First-principles data

[r²SCAN] monoclinic AlO5Ti2 (space group C2/m, no. 12), non-spin-polarized: mass density = 3.89 g/cm³, energy of cohesion = 6.63 eV/atom
[r2SCAN+rVV10] triclinic Ag3RbTe2 (space group P-1, no. 2): calculated lowest direct bandgap = 0.65 eV
[r²SCAN] BiAlTeCl4 (space group I-4), (110) surface: surface energy γ = 0.11 J/m^2
[HSE] rhombohedral AlAsSeZn (space group R3m, no. 160): calculated lowest direct bandgap = 2.47 eV
[HSE06, on the structure from r2SCAN+U, of the electrons alone, at long wavelengths] rhombohedral BiFeMg2O6 (space group R3, no. 146): refractive index from the HSE06 hybrid functional = 2.183, HSE06 birefringence = 0.003
[GGA-PBEsol] tetragonal Ga16Pd3Y4(113) surface (space group P4/mmm, no. 123): work function = 4.07 eV
[r2SCAN, harmonic] monoclinic BaMg5O6 (space group C2/m, no. 12): lowest zone-center optical phonon frequency from r2SCAN (imaginary modes shown as negative) = -130 cm-1, highest optical phonon frequency at the Gamma point calculated with r2SCAN without LO/TO splitting = 596 cm-1, lowest r2SCAN vibrational frequency among modes that double the unit cell (negative for an imaginary mode) = -127 cm-1, phonon ω_min (r2SCAN, negative if imaginary, else 0) = -130 cm-1, maximum phonon frequency (r2SCAN) = 697 cm-1
[r²SCAN] tetragonal CuIn2PS2 (space group I-4m2, no. 119): κL along the highest-κ direction at 300 K (r2SCAN, BTE) = 8.73 W/m-K
[r2SCAN+rVV10, for the best-conducting or the mean polarisation] Mn2Al (space group I4/mmm) (remark: above a zero of ε1 at 2.21 eV that is too damped to count): first plasmon energy Ep (best-conducting or mean polarisation) = 16.44 eV
[r²SCAN] orthorhombic CaO5Sn2 (space group Pbam, no. 55): magnetization M = 0.00 μB/atom
[r2SCAN, from the optical spectrum] 2H-niobium ditelluride: free-carrier plasma energy = 2.57 eV
[r2SCAN+rVV10] LiAlSnSe4 (space group I-4), (211) surface (remark: perhaps lowered by a distortion): surface energy γ = 0.63 J/m^2
[r2SCAN+rVV10] ZrZn (space group Pm-3m), (211) surface: surface energy γ = 2.13 J/m^2
[ensemble Monte Carlo (on r2SCAN's valleys corrected by HSE06, with an input set by hand)] CaIn2P2 (space group P63/mmc), bands: hse06, direction: fastest, kelvin: 300, field: 100, length: 50, height: 0.8 (remark: with an input chosen by hand): μe along the field (Monte Carlo) = 530 cm²/(V s)
[r²SCAN] orthorhombic BaGe2O5 (barium digermanate) (space group Cmce, no. 64): aa component of the lattice thermal conductivity tensor at 300 K (BTE with r2SCAN force constants) = 6.53 W/m-K, lattice thermal conductivity along the b axis at 300 K (BTE, r2SCAN) = 5.24 W/m-K, κph ∥ c (300 K, BTE, r2SCAN) = 2.40 W/m-K, Λ at κ_cum/κL = 0.5 (r2SCAN phonon BTE, 300 K) = 37.0 nm, direction-averaged phonon thermal conductivity of the isotopically pure crystal at 300 K from the Boltzmann transport equation with r2SCAN = 4.76 W/m-K, four-phonon contribution to the total scattering rate of heat-carrying phonons at 300 K (BTE, r2SCAN) = 5.0 %
[r2SCAN+U] orthorhombic Fe10O29Sr10 (space group Pmmm, no. 47): shear modulus G = 89 GPa, elastic modulus = 224 GPa